formula, symmetry, system, functional, electron affinity [eV]
tetragonal double perovskite Ba2HoTaO6(100), -, 5.9 Å film, PBEsol, 2.97
Na2H6PtO6, "P-3, No. 147", "sheet, 1 layer", HISS+SOC, 0.89
ordered Mg0.5Zn0.5O, -, "(001) film, about 12 Å thick ({110} on the underlying cubic axes)", LDA, 5.00
InAlTe3, P21/c, "(001) surface, 11.1 Å film", HSE06, 4.08